DFT results

| Compound | Symmetry | System | Functional | Remark | Magnetic moment [μB/atom] |
|---|---|---|---|---|---|
| Cu4Mn2SnPtS8 | Amm2 | - | DFT-PBE | - | 0.41 |
| rhombohedral Mn3Fe4 intermetallic | No. 166 | - | DFT (r2SCAN) | - | 1.76 |
| tetragonal MnFeO2 (manganese iron oxide) | No. 141 | (001) face, 4.5 Å thick film | DFT-PBEsol | - | 2.17 |
| CoNi2 | P-3m1 | (0001) surface, 18.0 Å film | DFT (r2SCAN) | - | 1.08 |
| Sr2TiRuO6 | I4/m | - | SCAN | - | 0.20 |
| tetragonal TaVTe8 (tantalum vanadium telluride) | No. 89 | - | DFT-PBE | - | 0.05 |
| MgGdGa | P-62m | - | DFT-PBEsol | - | 2.34 |
| MnFeCo | Fmm2 | - | DFT-PBE | - | 1.79 |
| trigonal MnHgSeTe (11-20) | No. 156 | 6.6 Å thick film | DFT-PBEsol | not the ground state | 1.25 |
| T′-Nd2CuO4 | I4/mmm | - | hybrid DFT (HSE06) | - | 0.95 |
| cubic Co3Cu intermetallic | No. 221 | - | RPBE | - | 1.32 |
| TaVSn2S8 (tantalum vanadium tin sulfide) | - | isolated sheet | WC | - | 0.11 |
| MnS2 | Fd-3m | (001) surface, 4.7 Å film | DFT-PBEsol | - | 0.57 |
| bcc Fe | Im-3m | (111) surface, 4.9 Å film | DFT-PBE | - | 2.70 |
| tetragonal CoNi2Cu2 intermetallic | No. 139 | (110) face, 3.5 Å thick film | DFT-PBEsol | - | 0.61 |
| orthorhombic CoAl (cobalt aluminide) | No. 59 | - | DFT-PBE | - | 0.06 |